Calculated properties

r2SCAN meta-GGA run on Sn_Ti at the (011) twin boundary in C54 TiSi₂, substituting on the most compressed Ti site, one solute atom per 1.13 nm², with a the shortest axis and c the longest (remark: not checked against measurements) finished: segregation energy from a substitutional site in bulk TiSi2 (negative if bound) = 0.29 eV